First-principles data

- thermal ALD of TaSi2 on Si-terminated TaSi2(10-12) from TaI5, then SiH2Cl2, doses: 10 Pa for 2 s then 100 Pa for 10 s, with 5 s purges: a mean-field microkinetic model on optB88-vdW//rev-vdW-DF2 (worse than guessing on published processes) (remark: this model missed its lab check; growth from the precursor alone may be false; etching; that may be false, as this functional puts deposition too far uphill; the amount may depend on the film's assumed reach) net number of Si atoms deposited per unit area per cycle at 300 °C -6.5 atoms/nm², net number of Ta atoms deposited per unit area per cycle at 300 °C -3.2 atoms/nm², net number of Si atoms deposited per unit area per cycle at 400 °C -9.9 atoms/nm², net number of Ta atoms deposited per unit area per cycle at 400 °C -5.0 atoms/nm²
- thermal ALD of TiSi2 with TiCl4 precursor followed by Si3H8 co-reactant on TiSi2(021) (C49 phase, Si termination, a < c < b), doses: 10 Pa for 2 s then 100 Pa for 10 s, with 5 s purges: a mean-field microkinetic model on rev-vdW-DF2 (worse than guessing on published processes) (remark: this model missed its lab check; some by-products' volatility is assumed; no growth of TiSi2; that may be false, as this functional puts deposition too far uphill) net number of Si atoms deposited per unit area per cycle at 100 °C 0.00 atoms/nm², net number of Ti atoms deposited per unit area per cycle at 100 °C 0.00 atoms/nm², net number of Si atoms deposited per unit area per cycle at 200 °C 0.020 atoms/nm², net number of Ti atoms deposited per unit area per cycle at 200 °C 0.010 atoms/nm²
- WF6/SiH2I2 thermal ALD of WSi2 (WF6 dosed first) on Si-terminated t-WSi2(112) (t = tetragonal), doses: 10 Pa for 2 s then 100 Pa for 10 s, with 5 s purges: a mean-field microkinetic model on rev-vdW-DF2 (worse than guessing on published processes) (remark: this model missed its lab check; some by-products' volatility is assumed; saturation is unsure, as dense layers rebuild the surface; no growth of WSi2; that may be false, as this functional puts deposition too far uphill; not yet steady) net number of Si atoms deposited per unit area per cycle at 100 °C 0.00 atoms/nm², net number of W atoms deposited per unit area per cycle at 100 °C 0.00 atoms/nm², net number of Si atoms deposited per unit area per cycle at 200 °C -0.0059 atoms/nm², net number of W atoms deposited per unit area per cycle at 200 °C 0.0078 atoms/nm²